rock-salt MgO; MS-PBEl; computed widest gap near the Fermi level 5.114 eV; computed gap between filled and empty levels 5.114 eV [measured: band gap 7.7 eV (rock salt)]
AcCuTeO6 in P312, neutral interstitial Ac, simulation box of 27 atoms; v2-sregTM; net spin moment of the cell 3 μB; largest spin moment on one atom 0.637 μB